C2H4 on bare θ-phase TaN(0001) terminating in Ta, undissociated, 1.12 molecules/nm² | rev-vdW-DF2 (remark: the surface is metastable, as it has a lower form) | shortest C-Ta bond length between adsorbate and surface 2.27 Å
reaction Al(EtCp)I2* → Al(EtCp)I* + I* on Al/Co-terminated CoAl(110) | harmonic transition-state theory on RPBE//rev-vdW-DF2 (remark: an adsorbate's ring lies on the surface, and has nearly left its metal; the barrier may be far too high, as the path may not begin at the reactant's lowest pose) | log₁₀(k_−1/s⁻¹), reverse step, per site with θ = 1 for each reacting adsorbate, T = 300 °C 1.9
bare Al(111) surface, ordered monolayer of the thiol C6HF5S (R-SH → RS* + ½ H2, R = pentafluorophenyl) | optB88-vdW on rev-vdW-DF2 geometries (remark: this kind of calculation missed its lab check) | energetically most favorable coverage on a per-molecule basis (out of 2.9, 3.63 and 4.15) 2.90 molecules/nm²
a Si vacancy near the interface of Al2O3 on Si(001), 3.0 Å into the Si from interface 2, the lower (001) face of Si against Al2O3, at a site bonded to 4 Si, Fermi level at the VBM of Si, against Si | HISS (remark: one site in one model; not converged with the cell's size; not checked against measurements) | defect formation energy in charge state -3 8.43 eV
hydroxylated monoclinic HfO2(-111) slab carrying 2.3 bridging and 2.3 terminal OH groups per square nanometer, band of the O-H stretch of OH bonded to Hf (one mode per cell) at the reacting site before the step OH* + EtSH → SEt* + H2O, in-plane cell area of 1.3 nm² | DFT-PBEsol (remark: not checked against measurements) | out-of-plane IR intensity per cell 10 km/mol
gas-phase dissociative ionization e⁻ + SiMe3(NEtMe) → SiMe3 + NEtMe⁺ (rearranged) + 2 e⁻ | CCSD(T)//ωB97X-D3(BJ) (remark: not checked against measurements) | thermodynamic energy threshold E_thr at 0 K 9.32 eV
the aqueous cleavage of the Si-Si bond of Si(SiH3)F2-SiH3 (a cluster model of silicon) by HF2⁻, 6 further explicit waters, etchant at 1 mol/L, associative path | ωB97M-V/C-PCM//B3LYP-D4 (remark: this method missed its lab check; rough, as its top isn't a saddle; B3LYP-D4 and ωB97M-V disagree, so the saddle may be misplaced) | free energy of activation ΔG_act (25 °C, max. rise from reactants or any prior minimum) 51.2 kJ/mol | common logarithm of the transition-state theory (TST) rate per bond per second in 1 molar etchant at 25 °C 3.8
beta-Ga2O3 in C2/m, N on O's site next to a vacancy of Ga, on the Ga site with 4 O neighbours at a mean 1.84 Å and the O site with 3 Ga neighbours at a mean 1.87 Å, net spin 1 μB at charge -1 and 0 μB at charge -2, in a metastable form at charge -1 | HISS (remark: one charge is never the lowest (negative U); such barriers missed their lab check, and real ones can be far lower) | height of the crossing point above the initial-state minimum in the configuration coordinate diagram, electron capture at q = -1 0.04 eV | Marcus electron-capture barrier, q = -1 0.05 eV
(101) surface of α-cristobalite SiO2 with 4.9 Q³ silanols per nm², reaction O-InMe2* + MeOH → O-InMe(OMe)* + CH4 (co-reactant's ligand exchange; following O-H* + InMe3 → O-InMe2* + CH4; the grafted In is bonded to one O and one OH of the surface), in-plane supercell area of 1.63 nm² | HSE06-D3(BJ)//r²SCAN+rVV10 with a ωB97M-V cluster correction (remark: not checked against measurements) | reactant adsorption energy (negative if bound) -0.85 eV | net energy change from isolated reactants to isolated products -0.90 eV | reaction energy from isolated reactants to adsorbed products (before desorption) -1.02 eV | desorption energy E_des of the gaseous product 0.12 eV
bilayer of GaSe-type Ga2SeTe (Te-Ga-Ga-Se from the bottom) on SnSe2 sliding from AbC AbbA to AbC BccB stacking, anion positions in capital letters, lowest plane first, strained to remove the lattice mismatch | optB86b-vdW (remark: not checked against measurements; rough, as the gap is nearly or fully closed) | change in the electrostatic potential jump, upper minus lower vacuum 76.6 mV | 2D switchable OOP polarization (half the absolute change in dipole moment per area) 0.339 pC/m
monoclinic ZrO2 in P21/c, No. 14, Ge–La defect pair (GeZr–LaZr), charge 0, spin 1/2, about C1 symmetry, nucleus: O with 1 Ge at 1.87 Å, 1 O at 2.15 Å, 1 Zr at 2.17 Å and 1 La at 2.52 Å, 2.15 Å from the atom with the most spin | DFT-HSE06 (remark: a lower, rearranged state exists) | spin-up minus spin-down p occupation in the atom's PAW sphere 0.352 electrons
the reaction Hf(NH)I3* → HfNI3* + H* on Hf/N-terminated HfN(100) | RPBE//rev-vdW-DF2 | reaction barrier measured from the adsorbed reactant 1.84 eV